DFT-r2SCAN gives orthorhombic Sc2Mg3Hf2 (Cmmm) a density of states at the Fermi energy of 0.84 per eV per atom.